Simulation summary

With transition-state theory on HSE06-D3(BJ)//r²SCAN+rVV10, we obtain for the reaction O-[C4H12NSi]* + Mo(NtBu)2(NMe2)2 → O-Mo(NtBu)2(NMe2)* + [C4H12NSi]NMe2 (Mo(NtBu)2(NMe2)2 = bis(tert-butylimido)bis(dimethylamido)molybdenum) at a full inhibitor layer of bis(dimethylamino)dimethylsilane (bound by SiMe2(NMe2)2 + H* → SiC4H12N* + C2H7N; 1.8 per nm²) on OH-terminated amorphous Al₂O₃ (7.2 OH nm⁻²) (1.11 nm² cell, gas at 10 Pa) (remark: not checked against measurements; a higher saddle may lie on the way; an unconfirmed saddle; crowded by its periodic images; one patch of a glass that a learned potential made; the separated products may be too high; the slab has a lower form; with estimated vibrations) a log10 of the net rate per site in s⁻¹, ignoring competing reactions (150 °C) of -42.1, a log10 of the net rate per site in s⁻¹, ignoring competing reactions (250 °C) of -35.3 and a log10 of the net rate per site in s⁻¹, ignoring competing reactions (350 °C) of -30.7.

With DFT (r2SCAN), we obtain for an In atom (bonded to 5 O; 2.78 Å from the defect) at interstitial H (charge +1; as a hydroxyl; nearest metals Zn at 2.2 Å, Zn at 2.3 Å, Zn at 2.4 Å, In at 2.8 Å and In at 2.9 Å) in a-In–Ga–Zn–O with cation ratio In:Ga:Zn = 5:1:6 (remark: not checked against measurements; a learned potential made the glass; without the cell's charged background, about 0.2 eV higher per unit of positive charge; with the core hole its sign may differ) an initial-state In 1s binding-energy shift (relative to its element's mean in the defect-free film) of 0.32 eV and an initial-state In 1s binding-energy shift (relative to the same atom without the defect) of 0.10 eV.

With DFT (r2SCAN), we obtain for a free-standing 0.66 nm thick (111) film of Rh (space group Fm-3m) (3 atomic layers, 300 K, current along [10-1]) (remark: not checked against measurements) a ballistic conductance per width (Fermi level shifted by -0.2 eV) of 18.5 G₀/nm, a ballistic conductance per width (Fermi level shifted by -0.1 eV) of 18.3 G₀/nm, a ballistic conductance per width (Fermi level shifted by +0.1 eV) of 17.0 G₀/nm and a ballistic conductance per width (Fermi level shifted by +0.2 eV) of 17.1 G₀/nm.

Calculations on interstitial hydrogen close to the interface of a HfO₂/SiO₂ bilayer on (001)-oriented Si₀.₇₅Ge₀.₂₅ biaxially strained to the Si lattice constant (0.4 Å into the Si0.75Ge0.25 from interface 4, the lower (001) face of Si0.75Ge0.25 against SiO2, bonded to 2 Si at charge +1, bonded to 1 Si at charge -1) with TASK (remark: one site in one model; shallow levels aren't counted) yield a stable charge with the Fermi level at the VBM of Si0.75Ge0.25 of 1 e and a stable charge with the Fermi level at the CBM of Si0.75Ge0.25 of -1 e.

Calculations on InP (F-43m) with Ge on 3.12% of the P sites (6.1×10²⁰ cm⁻³) (periodic array of neutral dopants, at the undoped r2SCAN+rVV10 lattice, no spin-orbit coupling) with DFT (r2SCAN) (remark: not checked against measurements) yield a shift of the valence band edge on doping (aligned at the host's cores) of 0.172 eV, a spectral weight kept by the valence band edge of 85 %, a share of the valence band edge on Ge of 9.7 %, a shift of the conduction band edge on doping (aligned at the host's cores) of 0.066 eV, a spectral weight kept by the conduction band edge of 98 % and a share of the conduction band edge on Ge of 1.0 %.

With ωB97M-V//ωB97X-D3(BJ), we obtain for the gas-phase dissociation WO2Br2⁺ → WOBr2 + O⁺ (remark: not checked against measurements; a ground state's spin is unsure) a dissociation energy at 0 K of 9.31 eV.

With hybrid DFT (HSE06), we obtain for Au replacing Si in α-quartz SiO₂ (charge +1, spin 1, about C1 symmetry, nucleus: Si with 4 O at 1.60 to 1.67 Å, 3.2 Å from the atom with the most spin, mean of 2 alike) a net spin on the atom (in its Voronoi cell) of -0.005 electrons, a net s spin on the atom (in its PAW sphere) of -0.002 electrons and a net p spin on the atom (in its PAW sphere) of -0.005 electrons.

With rev-vdW-DF2, we obtain for Ir self-diffusion along the coincidence interface of Ir(111) with two sheets of graphene (matched at 13:16 surface cells, rotated by 13.9°, graphene strained by -0.5% and -0.5%) (remark: the same calculation in r2SCAN missed its lab check; an idealized interface) a formation energy of the Ir vacancy of 1.26 eV and a formation energy of the Ir self-interstitial of 1.05 eV.

Calculations on one He atom in Nb₂O₅ in the amorphous state (at one cell's lowest site, centred 2.78 Å from the nearest atom of the undisturbed glass, closest contact He to O 2.81 Å) with r²SCAN+rVV10 (remark: not checked against measurements; a learned potential made the glass) yield a solution energy (from the free gas, negative if bound) of -0.03 eV and a zero-point correction to the solution energy of 0.03 eV.

With hybrid DFT (HSE06), we obtain for Cu replacing Si in sinoite (Si₂N₂O) (in its lowest form at each charge) (remark: the supercell may bias an open shell's anisotropy; not checked against measurements) a transition level above the valence band top at a hydrostatic volume change of -1.5% (-1/-2) of 2.657 eV, a transition level above the valence band top at a hydrostatic volume change of +1.5% (-1/-2) of 2.511 eV, a transition level above the valence band top at -2% biaxial strain in the (001) plane (-1/-2) of 2.796 eV, a transition level above the valence band top at +2% biaxial strain in the (001) plane (-1/-2) of 2.447 eV, a transition level above the valence band top at -1% strain under uniaxial stress along [100] (-1/-2) of 2.605 eV and a transition level above the valence band top at +1% strain under uniaxial stress along [100] (-1/-2) of 2.560 eV.

With ωB97M-V//ωB97X-D3(BJ), we obtain for the gas-phase dissociative ionization e⁻ + CuH(dmap) → CuH⁺ + dmap + 2 e⁻ (dmap: 1-dimethylamino-2-propoxo) (remark: not checked against measurements) a thermochemical threshold energy at 0 K of 12.04 eV.

Calculations on the gas-phase oxidative addition CoCp(CO) + HI → CoHCpI(CO) with ωB97X-D3(BJ) yield a Hirshfeld charge on the Co in the first reactant of 0.15 e, a I-H distance (reacting bond in the second reactant) of 1.61 Å, a I-H Mayer bond order (reacting bond in the second reactant) of 0.99 and a Hirshfeld charge on the I in the second reactant of -0.06 e.